## BaPdS2 (Cmcm)
r2SCANh results
calculated band gap: 1.14 eV

## Ta9VO25 (I-4)
r²SCAN results
volume: 13.5 Å³/atom